Task: estimate the r2SCAN+rVV10 result for Mg2PtGa in P63/mmc.
Answer: shear modulus 55 GPa and Young's modulus 138 GPa

Task: estimate the r2SCAN meta-GGA result for Fe2Ir in Cmcm.
Answer: shear modulus 104 GPa and Young's modulus 269 GPa

Task: estimate the r2SCAN meta-GGA result for Pd2Te3 in R-3m.
Answer: shear modulus 24 GPa and Young's modulus 62 GPa

Task: estimate the r2SCAN meta-GGA result for Rb2Mo3O10 in C2/c.
Answer: shear modulus 10 GPa and Young's modulus 25 GPa

Task: estimate the r2SCAN meta-GGA result for RbFe2As2 in I4/mmm.
Answer: shear modulus 24 GPa and Young's modulus 59 GPa

Task: estimate the r2SCAN+rVV10 result for antiperovskite Sc3PbB.
Answer: shear modulus 74 GPa and Young's modulus 172 GPa

Q: What does r2SCAN meta-GGA give for Zr4C3N in R-3m?
A: The shear modulus is 181 GPa and the Young's modulus is 433 GPa.

Task: estimate the r2SCAN meta-GGA result for NbSiAs in P4/nmm.
Answer: shear modulus 103 GPa and Young's modulus 255 GPa

Q: What does r2SCAN+rVV10 give for (SF3)(BF4) in Pnma?
A: The shear modulus is 8 GPa and the Young's modulus is 21 GPa.

Q: What does r2SCAN meta-GGA give for LaPtO3 in Pbcm?
A: The shear modulus is 47 GPa and the Young's modulus is 123 GPa.

Task: estimate the r2SCAN meta-GGA result for PbO in P4/nmm.
Answer: shear modulus 12 GPa and Young's modulus 30 GPa

Task: estimate the r2SCAN+D4 result for Bi4TeS2 in R-3m.
Answer: shear modulus 19 GPa and Young's modulus 48 GPa